* ZrN (Fm-3m), in shear on (110) along [1-10], other stresses relaxed: PBEsol true shear stress at a shear strain of 1.4% 3.17 GPa, true shear stress at a shear strain of 3.5% 7.96 GPa, true shear stress at a shear strain of 7% 15.7 GPa, true shear stress at a shear strain of 10.5% 22.2 GPa
* Re3 cluster on Ir(111), lowest form found, unreacted with the surface: r²SCAN+rVV10 (remark: this method missed its lab check) energy per atom to break the cluster up completely into isolated adatoms on the surface 0.78 eV, detachment energy of one atom to an isolated adatom 1.65 eV, formation energy per atom relative to the bulk metal 1.63 eV, binding energy per atom relative to free atoms (positive = bound) 6.33 eV
* free-standing rhombohedral (R3) HfO2(111) slab with 5 cation layers, indexed on a 5.1 × 5.1 × 5.1 Å cell, with 4 H2O taken up on each face per 44 Å² cell, faces named by its polarization as cut: r²SCAN+rVV10 (remark: not checked against measurements; the film left that phase as it relaxed, and what it became depends on the search; some molecules are loosely bound and turn easily; sensitive to the arrangement of H; the k-mesh can miss a band edge) ionisation potential at the negatively polarised face 6.16 eV, depth of the conduction band minimum below the vacuum level of the positive polar face 1.75 eV, χ (P⁻ surface) 1.01 eV
* (001)Si/SiO2 structure (model no. 3), Si vacancy (charge -2; 3.4 Å into the Si from the interface; nearest its centre are Si at 0.8 Å, Si at 2.1 Å and Si at 2.2 Å) in a stack: PBEsol on HSE06 geometries (remark: atoms' shifts narrowly missed their lab check; one small model of the interface) initial-state Si 2p core-level shift (CLS) in binding energy due to the defect for a single atom at 3.8 Å from its centre (highest in value of 3 inequivalent sites there) -0.57 eV, defect-induced initial-state O 1s core-level shift for one atom 4.0 Å from the defect center -0.90 eV, defect-induced initial-state Si 2p core-level shift for one atom 4.0 Å from the defect center -0.63 eV
* hydroxylated (001) surface of anatase TiO2 with 4.7 terminal OH groups per nm², C atom (in C12H30N3Ti; bonded to 2 H, N and C; one of 6 alike) of the adsorbed product of the step O-H* + Ti(NEt2)4 → O-Ti(NEt2)3* + HNEt2, coverage 0.78 per nm²: r²SCAN+rVV10 (remark: the real surface's full reconstruction is left out; the product may have lower forms) shortest C-H bond distance 1.09 Å, longest C–H bond length 1.10 Å, internuclear distance of the carbon-nitrogen bond 1.45 Å, C–C bond length 1.53 Å, height z (z = 0 at the top heavy atom of the adsorbate-free surface) 4.0 Å
* hydrogen-covered AlN(000-1), reaction GeH4(g) + H* → GeH3* + H2(g) (exchange with a surface group; the molecule's Ge atom gives one of its own H atoms to the leaving group, and takes the surface's) at a surface N atom, H on three top atoms in four, 1.00 nm² cell: transition-state theory on RPBE//r²SCAN+rVV10 (remark: not checked against measurements; a lower path may exist) lg(r/s⁻¹) per vacant site for reaction from the gas phase at 1100 °C and 1 Torr -3.6, lg(r/s⁻¹) per vacant site for reaction from the gas phase at 1350 °C and 1 Torr -1.9, lg(r/s⁻¹) per vacant site for reaction from the gas phase at 1600 °C and 1 Torr -0.6
* fluorinated monoclinic ZrO2(-111), with 18.0 F per nm², reaction Zr* + 4 F* + 2 CH4(g) → Zr vacancy + ZrF2(CH3)2(g) + 2 HF(g) at a top Zr atom (originally bonded to 6 F; already out on the surface, 6.4 Å from its lattice site), in a rebuilt form of the surface, 1.33 nm² cell: RPBE//r²SCAN+rVV10 (remark: r2SCAN+rVV10 missed its lab check on which materials etch; the surface has many rebuilt forms, and lower ones may exist; the surface is metastable, as it has a lower form) energy change of the overall reaction per etched atom 5.65 eV
* orthorhombic (Pca2_1) HfO2(001) ferroelectric capacitor with Mo(110) electrodes at zero bias, 8 cation planes thick, bcc Mo strained to fit the film, abrupt single-domain model, polarization counted from cubic fluorite, with 1/2 O added for each outermost cation at its top interface, polarized away from the top interface: TASK on r²SCAN+rVV10 geometries (remark: not checked against measurements) top-contact Schottky barrier for electrons minus that of the stoichiometric contact -0.16 eV
* amorphous InGaZnO4, reaction In-O + H2 → In-H + H-O of one molecule with one In-O bond, at the bond with the lowest transition state found: r²SCAN on r²SCAN+rVV10 geometries (remark: barely checked against measurements; a learned potential made the glass; probably about 0.2 eV too low, to judge by coupled cluster on molecules; the search is unsure in glasses with a metal; reducing the cations instead may be far more favourable) activation energy relative to the molecule's lowest-energy state next to the bond 0.20 eV
* clean germanium (100) surface with p(2×2) dimer buckling, band of the C-H stretch of CH3 bonded to N (the higher in wavenumber of 2 such; 2 modes per cell) at the reacting site after the step SiMe3(NMe2) → SiMe3* + NMe2*, 1.3 nm² cell: PBEsol (remark: the product may have lower forms) harmonic vibrational frequency (intensity-weighted average) 2923 cm^-1
* a-In-Ga-O (cation ratio In:Ga = 3:1), Ga atom (bonded to 4 O; 2.83 Å from the defect) at an O vacancy holding one H (charge +1; as H on metal; the missing O was bonded to 3 In; nearest metals In at 2.2 Å, In at 2.5 Å, In at 2.6 Å, In at 2.8 Å and Ga at 3.0 Å): LAK on r²SCAN geometries (remark: such values missed their lab check; a learned potential made the glass) quadrupole interaction constant C_Q of the ⁷¹Ga nucleus -8.0 MHz
* aqueous-phase deprotonation [Co(C6H5N3)(H2O)5]³⁺ → [Co(C6H5N3)(OH)(H2O)4]²⁺ + H⁺, ligand, in any protonation state: benzotriazole: ωB97M-V/SMD//B3LYP-D4 with 12 explicit outer waters (remark: this method missed its lab check; the method's mean absolute error on like measurements is 1.6 log units) ionisation constant pKa at 25 °C 0.6, standard Gibbs free energy of reaction at 25 °C 3.3 kJ mol⁻¹